Simulation summary

With rev-vdW-DF2, we obtain for the point defect As_S (next to 3 Sn) in TiSnS2Se2 (P3m1, No. 156) (1-in-8 replacement) (remark: doubtful: the moment doesn't fit the electron count, so bands are partly filled on this k-mesh) a theoretical electronic gap between occupied and empty levels of 0.000 eV. With DFT (PBE), we obtain for the neutral point defect V_Se (site 4 of 6) in PbSnSe2 (P1, No. 1) (calculated in a cell of 24 atoms) a theoretical electronic gap between occupied and empty levels of 0.000 eV. With PBE+D3(BJ), we obtain for the point defect Sn_Ga in Cu2InGaO4 (P-3m1, No. 164) (1-in-4 replacement) a theoretical electronic gap between occupied and empty levels of 0.000 eV. With HSE06 hybrid DFT, we obtain for S substituting for N (site 4 of 6) in Al3B5N8 (Cm) (1 in 16) a theoretical electronic gap between occupied and empty levels of 1.387 eV, a total spin magnetic moment of the cell of 1 Bohr magnetons and a max. atomic spin moment m_s of 0.124 Bohr magnetons.